| Crystal | Theory | log10 of the fractional coverage of the slower surface |
|---|---|---|
| SiHCl2(NCCCC), 150 °C | B3LYP-D3(BJ) energies with OrbMol vibrations in transition-state theory and a hole-coating simulation | -3.57 |
| (CH3)3GeN(CH3)2 (T = 200 °C) | B3LYP-D3(BJ) energies with OrbMol vibrations in transition-state theory and a hole-coating simulation | -9.07 |
| dimethylbis(dimethylamino)silane (280 °C) | B3LYP-D3(BJ) energies with OrbMol vibrations in transition-state theory and a hole-coating simulation | -8.30 |
| SiH3(NCC(F)(F)F), 200 °C | B3LYP-D3(BJ) energies with OrbMol vibrations in transition-state theory and a hole-coating simulation | -3.61 |
| Ge(CF)2Cl2, 130 °C | B3LYP-D3(BJ) energies with OrbMol vibrations in transition-state theory and a hole-coating simulation | -3.70 |
| Ti[N(CH3)2]4 (T = 180 °C) | B3LYP-D3(BJ) energies with OrbMol vibrations in transition-state theory and a hole-coating simulation | -3.86 |
| N,N-dimethylsilylamine (T = 120 °C) | B3LYP-D3(BJ) energies with OrbMol vibrations in transition-state theory and a hole-coating simulation | -8.10 |
| tris(dimethylamino)methoxysilane at 200 °C | B3LYP-D3(BJ) energies with OrbMol vibrations in transition-state theory and a hole-coating simulation | -9.49 |
| SiH<sub>3</sub>(NiPr<sub>2</sub>) at 100 °C | B3LYP-D3(BJ) energies with OrbMol vibrations in transition-state theory and a hole-coating simulation | -9.25 |
| SiMe2Cl2, 100 °C | B3LYP-D3(BJ) energies with OrbMol vibrations in transition-state theory and a hole-coating simulation | -5.91 |
| SiH2(NMe2)2, 150 °C | B3LYP-D3(BJ) energies with OrbMol vibrations in transition-state theory and a hole-coating simulation | -7.75 |
| methyltris(dimethylamino)silane (260 °C) | B3LYP-D3(BJ) energies with OrbMol vibrations in transition-state theory and a hole-coating simulation | -9.31 |